Compound  System  Functional  Remark  Shortest bond length Ge-Ge [Å]  Longest bond length Ge-Ge [Å]  Bond length Ge-O (to the adsorbate) [Å]
Ge(100)(2×1) with 0.5 ML OH and 0.5 ML H paired on each dimer, with OH confined to one side of the row  surface Ge atom (bonded to 3 Ge, and to O of the adsorbate; 2.8 Å below the adsorbate-free surface's top heavy atom) beside reacted O3 (split into O (on Ge) and O2 (on Ge)), 0.78 nm⁻² coverage  r2SCAN+rVV10  other products may be lower  2.45  2.52  1.80